{"compound": "Ca3FeRuO8", "space_group": "R3m", "method": "PBEsol+DMFT", "largest lasting moment of a d shell in the paramagnet [μB]": 3.674, "largest instantaneous moment of a d shell [μB]": 3.843}
{"compound": "Mn₅Te₄", "space_group": "I4/m", "method": "PBEsol+DMFT", "largest lasting moment of a d shell in the paramagnet [μB]": 2.283, "largest instantaneous moment of a d shell [μB]": 2.867}
{"compound": "Sc2MnCuIn4", "space_group": "Amm2", "method": "PBEsol+DMFT", "largest lasting moment of a d shell in the paramagnet [μB]": 2.852, "largest instantaneous moment of a d shell [μB]": 3.155}
{"compound": "wolframite-type NiMoO₄", "system": "-2% biaxial strain in the (001) plane", "method": "PBEsol+DMFT", "largest lasting moment of a d shell in the paramagnet [μB]": 1.819, "largest instantaneous moment of a d shell [μB]": 1.875}
{"compound": "WMo2TaO8", "space_group": "P2/m", "system": "+2.25% shear strain between [100] and [001]", "method": "PBEsol+DMFT", "largest lasting moment of a d shell in the paramagnet [μB]": 0.544, "largest instantaneous moment of a d shell [μB]": 1.756, "mass enhancement of the quasiparticles": 1.472}
{"compound": "NaInMoF₆", "space_group": "P312", "method": "PBEsol+DMFT", "largest lasting moment of a d shell in the paramagnet [μB]": 2.727, "largest instantaneous moment of a d shell [μB]": 2.873}
{"compound": "TiSiP", "space_group": "P4/nmm", "system": "+0.5% uniaxial strain along [110]", "method": "PBEsol+DMFT", "largest lasting moment of a d shell in the paramagnet [μB]": 0.046, "largest instantaneous moment of a d shell [μB]": 1.602, "mass enhancement of the quasiparticles": 1.073}
{"compound": "Ag2TlFeS4", "space_group": "I-4", "method": "PBEsol+DMFT", "largest lasting moment of a d shell in the paramagnet [μB]": 3.271, "largest instantaneous moment of a d shell [μB]": 3.379}
{"compound": "Ti₂Cr₆C₄AsP₃", "space_group": "Cm", "method": "PBEsol+DMFT", "largest lasting moment of a d shell in the paramagnet [μB]": 1.018, "largest instantaneous moment of a d shell [μB]": 2.143, "mass enhancement of the quasiparticles": 1.974}
{"compound": "HfMoWN₃", "space_group": "Imm2", "system": "at 2.5 GPa", "method": "PBEsol+DMFT", "largest lasting moment of a d shell in the paramagnet [μB]": 0.169, "largest instantaneous moment of a d shell [μB]": 1.678, "mass enhancement of the quasiparticles": 1.089}
{"compound": "cubic Laves phase NbCr₂", "system": "-1% uniaxial strain along [110]", "method": "PBEsol+DMFT", "largest lasting moment of a d shell in the paramagnet [μB]": 0.240, "largest instantaneous moment of a d shell [μB]": 2.003, "mass enhancement of the quasiparticles": 1.258}
{"compound": "ZrCoNi₂Al₄", "space_group": "P4/mmm", "system": "on the lattice of TiCoNi2Al4", "method": "PBEsol+DMFT", "largest lasting moment of a d shell in the paramagnet [μB]": 0.339, "largest instantaneous moment of a d shell [μB]": 1.495, "mass enhancement of the quasiparticles": 1.276}
{"compound": "YReCo₄", "space_group": "F4̄3m", "method": "PBEsol+DMFT", "largest lasting moment of a d shell in the paramagnet [μB]": 0.516, "largest instantaneous moment of a d shell [μB]": 1.569, "mass enhancement of the quasiparticles": 1.629}
{"compound": "V5Se4", "space_group": "I4/m", "method": "PBEsol+DMFT", "largest lasting moment of a d shell in the paramagnet [μB]": 0.308, "largest instantaneous moment of a d shell [μB]": 1.902, "mass enhancement of the quasiparticles": 1.364}
{"compound": "CrV₂WN₄", "space_group": "P6̄m2", "system": "-1.5% uniaxial strain along [0001]", "method": "PBEsol+DMFT", "largest lasting moment of a d shell in the paramagnet [μB]": 0.529, "largest instantaneous moment of a d shell [μB]": 1.972, "mass enhancement of the quasiparticles": 1.338}
{"compound": "Nb3Ir", "space_group": "Pm-3n", "system": "-1% uniaxial strain along [111]", "method": "PBEsol+DMFT", "largest lasting moment of a d shell in the paramagnet [μB]": 0.022, "largest instantaneous moment of a d shell [μB]": 1.718, "mass enhancement of the quasiparticles": 1.087}
{"compound": "Mn4P3", "space_group": "C2/m", "system": "at 9 GPa", "method": "PBEsol+DMFT", "largest lasting moment of a d shell in the paramagnet [μB]": 1.902, "largest instantaneous moment of a d shell [μB]": 2.551}
{"compound": "FeAl₂", "space_group": "Fddd", "method": "PBEsol+DMFT", "largest lasting moment of a d shell in the paramagnet [μB]": 0.080, "largest instantaneous moment of a d shell [μB]": 1.675}
{"compound": "ZrHfCrC", "space_group": "P-6m2", "method": "PBEsol+DMFT", "largest lasting moment of a d shell in the paramagnet [μB]": 0.597, "largest instantaneous moment of a d shell [μB]": 2.046, "mass enhancement of the quasiparticles": 1.319}
{"compound": "HfZr₂CrC₄", "space_group": "P1̄", "system": "P-1 order", "method": "PBEsol+DMFT", "largest lasting moment of a d shell in the paramagnet [μB]": 1.507, "largest instantaneous moment of a d shell [μB]": 2.356, "mass enhancement of the quasiparticles": 2.826}
{"compound": "Ta2Nb3Au", "space_group": "Cmmm", "method": "PBEsol+DMFT", "largest lasting moment of a d shell in the paramagnet [μB]": 0.150, "largest instantaneous moment of a d shell [μB]": 1.760, "mass enhancement of the quasiparticles": 1.079}
{"compound": "MnFePtNi", "space_group": "Imm2", "method": "PBEsol+DMFT", "largest lasting moment of a d shell in the paramagnet [μB]": 3.188, "largest instantaneous moment of a d shell [μB]": 3.448}
{"compound": "TaRh₂", "space_group": "Cmmm", "system": "-0.75% biaxial strain in the (100) plane", "method": "PBEsol+DMFT", "largest lasting moment of a d shell in the paramagnet [μB]": 0.043, "largest instantaneous moment of a d shell [μB]": 1.255, "mass enhancement of the quasiparticles": 1.088}
{"compound": "Li2MnBr5", "space_group": "Cm", "method": "PBEsol+DMFT", "largest lasting moment of a d shell in the paramagnet [μB]": 4.142, "largest instantaneous moment of a d shell [μB]": 4.234}